Computed values

We ran r2SCAN+U on O3-type potassium chromite (remark: without LO-TO splitting) and found that its highest optical phonon frequency at Γ is 558 cm^-1.